r2SCAN+rVV10 gives BaZrAs (barium zirconium arsenide) (P4/nmm) a magnitude of e²qQ/h at the As site of 18.8 MHz.

r2SCAN gives LaIrCuSi2 (lanthanum iridium copper silicide) (I-4m2) a magnitude of e²qQ/h at the Ir site of 342 MHz and a highest NQR transition frequency for Ir of 171 MHz.

r2SCAN+rVV10 predicts that Ba2Au2Bi (Immm) has a magnitude of e²qQ/h at the Au site of 492 MHz and a highest NQR transition frequency for Au of 251 MHz.

r2SCAN+rVV10 gives C16H18AuCl2NO2 (P-1) a magnitude of e²qQ/h at the Au site of 538 MHz and a highest NQR transition frequency for Au of 276 MHz.

r2SCAN predicts that NiPd4Au3 intermetallic (I4/mmm) has a magnitude of e²qQ/h at the Pd site of 37.3 MHz and a highest NQR transition frequency for Pd of 10.6 MHz.

r2SCAN predicts that Ba8IrIn2 (C2/m) has a magnitude of e²qQ/h at the In site of 87.6 MHz and a highest NQR transition frequency for In of 14.0 MHz.

r2SCAN predicts that CaLaRhAu intermetallic (Amm2) has a magnitude of e²qQ/h at the Au site of 206 MHz and a highest NQR transition frequency for Au of 107 MHz.

r2SCAN predicts that Au2HfAl intermetallic (P63/mmc) has a magnitude of e²qQ/h at the Hf site of 915 MHz and a highest NQR transition frequency for Hf of 196 MHz.

r2SCAN gives Rb2IrNb3O12 (R-3m) a magnitude of e²qQ/h at the Ir site of 309 MHz and a highest NQR transition frequency for Ir of 154 MHz.

r2SCAN gives CaIrSi (P4/nmm) a magnitude of e²qQ/h at the Ir site of 140 MHz and a highest NQR transition frequency for Ir of 70.2 MHz.

r2SCAN predicts that La2IrAuC (lanthanum iridium gold carbide) (P4/mmm) has a magnitude of e²qQ/h at the Ir site of 1451 MHz, a highest NQR transition frequency for Ir of 726 MHz, a principal EFG component V_zz at the Au site of -7.07 ×10²¹ V/m², an asymmetry parameter of the electric field gradient at Au of 0.00, a magnitude of e²qQ/h at the Au site of 93.5 MHz and a highest NQR transition frequency for Au of 46.8 MHz.

r2SCAN+rVV10 gives SrIrSb (strontium iridium antimonide) (C2/m) a magnitude of e²qQ/h at the Ir site of 552 MHz and a highest NQR transition frequency for Ir of 294 MHz.

r2SCAN gives ScIr2PdB (P4/mmm) a magnitude of e²qQ/h at the Ir site of 362 MHz, a highest NQR transition frequency for Ir of 207 MHz, a principal EFG component V_zz at the Pd site of -2.06 ×10²¹ V/m², a magnitude of e²qQ/h at the Pd site of 32.9 MHz and a highest NQR transition frequency for Pd of 9.87 MHz.

r2SCAN gives ordered La2Ga0.5Al0.5 (C2/m) a magnitude of e²qQ/h at the Al site of 7.71 MHz and a highest NQR transition frequency for Al of 2.25 MHz.

r2SCAN predicts that NaHg2O2Br (P6222) has a magnitude of e²qQ/h at the Hg site of 583 MHz and a highest NQR transition frequency for Hg of 292 MHz.

r2SCAN predicts that V2Os2Al intermetallic (I4/mmm) has a magnitude of e²qQ/h at the Os site of 81.0 MHz and a highest NQR transition frequency for Os of 40.5 MHz.